Simulation summary

compound & symmetry & case & theory & remark & result \\
\hline
Fe2Ir3Zn & P4/mmm, no. 123 & (101)-oriented surface, 10.4 Å thin film & DFT-LDA & - & work function 4.5 eV \\
SrMnNiAs2 & I-4m2, no. 119 & (100)-oriented surface, 6.0 Å thin film & r2SCAN meta-GGA & - & work function 3.8 eV \\
TaNb2AlB8 & P6/mmm, no. 191 & sulfur at the boron position (site 2 of 2), substituted fraction x = 1/32 & r2SCAN meta-GGA & - & density of states within about 0.4 eV of the Fermi level 0.277 states/eV per atom \\
Ti2TaFe & P4/mmm, no. 123 & (110)-oriented surface, 8.4 Å thin film & HSE06 hybrid DFT & doubtful: it includes the strain energy of another functional's geometry & surface energy 2.5 J/m² \\
Hf2Ni3Cu4 & C2/m, no. 12 & - & r²SCAN+rVV10 & - & volume 13 Å³ per atom \\
ScSbSe3 & P2_1/m, no. 11 & - & vdW-DF-cx & doubtful: it includes the strain energy of another functional's geometry & formation energy -1.0 eV per atom \\
Sc3InS6 & R3 & Sb substituting for S (site 2 of 2), 1 in 24 & r²SCAN+D3(BJ) & - & computed widest gap near the Fermi level 0.740 eV; computed gap between filled and empty levels 0.740 eV \\
Mg3Y3CuSi2 & P-62m, no. 189 & lutetium at the yttrium position, substituted fraction x = 1/9 & DFT (PBEsol) & - & density of states within about 0.4 eV of the Fermi level 0.377 states/eV per atom \\